First-principles data

crystal & space group & system & method & average DOS within approximately ±0.4 eV of the Fermi level [states/eV per atom] \\
\hline
Ba₂Au₆Ge₃ & P31m, no. 157 & neutral point defect Auᵢ, 33-site supercell & DFT (PBEsol) & 0.371 \\